Compound  Space group  Method  E_form [eV atom⁻¹]
AuLaS2  P2_1/c  r2SCAN  -1.59